| Crystal | Symmetry | System | Method | Remark | Result | experiment |
|---|---|---|---|---|---|---|
| MgZn3O4 | Cm | - | harmonic phonons in HSE06 (as a correction to r2SCAN's) | - | HSE06 mean phonon frequency ⟨ω⟩ 342 cm-1; zero-point vibrational energy calculated with HSE06 63.6 meV atom⁻¹; lowest phonon frequency at cell-doubling wavevectors (HSE06, negative if imaginary) 77 cm-1; phonon ω_max (HSE06) 632 cm-1; 1D u_rms (O, 0 K, HSE06) 0.0534 Å; ⟨F⟩_O (HSE06) 208 N/m | - |
| AgBiO2 | P2_1/m | - | r2SCAN+rVV10 with the gap of HSE06, with independent particles | - | film k at 633 nm 0.00; refractive index n of the film at 633 nm 2.53 | - |
| NbOsB | Pbam | - | r²SCAN | - | ratio of the second-largest to the largest principal plasma energy 0.60; solar absorptance of a flat surface 45 %; luminous transmittance in daylight (10 nm film) 14 %; −Re(ε)/Im(ε) at a wavelength of 633 nm 0.00; reflectivity at 633 nm 54 %; reflectance difference between polarizations at 633 nm 2 points | - |
| ThRe2Al10 | Cmcm | (010) surface | r²SCAN | - | surface energy γ 1.57 J m⁻² | - |
| CdGaSbTe | R3m | - | HSE06 | - | static dielectric constant ε0 13.5 | - |
| Co2Ga3 | P-3m1 | - | r²SCAN | the magnetic order is undecided | site magnetic moment (max.) 0.72 μB; magnetic polarization J 0.23 T; magnitude of the spin polarisation P at the Fermi energy 44 %; FM stabilisation energy against the most favourable competing order 1 meV per magnetic atom | - |
| LiPrAg2P2 | P-3m1 | - | r2SCAN+rVV10 | 4f moments left out | magnetization M 0.00 μ_B/atom | - |
| CuMnO2 | C2/m | - | Boltzmann equation in r2SCAN+U | without scattering by spins | r2SCAN+U Boltzmann-transport phonon thermal conductivity anisotropy factor (highest/lowest direction) at T = 300 K 3.05; smallest principal value of the lattice thermal conductivity tensor at 300 K from the Boltzmann transport equation with r²SCAN+U 10.23 W m⁻¹ K⁻¹; κl,avg at T = 300 K from r²SCAN+U 23.36 W m⁻¹ K⁻¹ | - |
| Cs2Rb2O | Pbam | (111) face | r2SCAN+rVV10 | - | surface energy γ 0.07 J m⁻² | - |
| NiAu3 | P4/mmm | - | r2SCAN+rVV10 | - | atomic volume 15.5 Å^3/atom | - |
| Li3PrS3 | R-3 | - | r²SCAN | without LO-TO splitting | ω_max(Γ) 409 cm-1 | - |
| chalcopyrite zinc silicon arsenide | I-42d | temperature: 300, grain: 20, mass of: Si, mass: 65.4 | Boltzmann equation in r2SCAN, with Si's mass set to 65.4 | - | average lattice thermal conductivity at 300 K for a grain size of 20 nm (BTE, r2SCAN, atomic mass of one element modified) 3.94 W m⁻¹ K⁻¹ | - |
| Sc2CoSi2 | C2/m | - | r²SCAN | - | atomic volume 16.1 Å^3/atom | - |
| PuNi3-type YIr3 | - | - | r²SCAN | - | transport spin polarization (negative if minority spins dominate) 0.00 %; smallest principal value of the plasma frequency tensor 2.96 eV; intraband plasma frequency maximised over crystal directions 3.35 eV; resistivity × mean free path (ρλ) 14.8 10⁻¹⁶ Ω m²; resistivity × electron MFP, best axis 13.5 10⁻¹⁶ Ω m²; worst-axis ρλ product 15.6 10⁻¹⁶ Ω m² | - |
| BiIn3Te2 | P3m1 | - | r2SCAN+rVV10 | - | atomic volume 36.5 Å^3/atom | - |
| BaLa2O2 | I4/mmm | - | r²SCAN | - | E_form -2.45 eV atom⁻¹ | - |
| Mn5O8 | C2/m | - | HSE06, on the structure from r2SCAN, of the electrons alone, at long wavelengths | - | optical birefringence 0.362; optical index n 2.468 | - |
| MgIn8 | I4/mmm | - | rev-vdW-DF2 | - | E_form -0.02 eV atom⁻¹ | - |
| YCu2Si2 | I4/mmm | (101) surface | r²SCAN | - | electron work function 3.15 eV | - |
| InGa3As4 | P-43m | - | HSE06 | - | theoretical band gap Eg 1.00 eV | In0.25Ga0.75As (alloy, F-43m): band gap 1.18 eV (film, strained on GaAs, optical measurement) |
| Fe13Rh3 | P4/mmm | - | r²SCAN | - | compression modulus 197 GPa | - |
| titanium nitride | - | - | G₀W₀@r2SCAN | - | inelastic lifetime τ of 2 eV electrons in the G0W0 approximation 2.65 fs; electron λ_inel (2 eV, G₀W₀) 0.7 nm; electron λ_inel (5 eV, G₀W₀) 0.4 nm; τh at 2 eV (G₀W₀) 5.1 fs; hot-hole inelastic mean free path λh at 2 eV from one-shot GW 4.1 nm | - |
| orthorhombic calcium titanate | Pnma | - | r2SCAN with independent particles and HSE06's gap, where absorption reaches 1 per μm | - | E(α = 1 μm⁻¹) 3.97 eV | - |
| AuGaTeSe | Cc | - | HSE06 | - | theoretical band gap Eg 1.95 eV | - |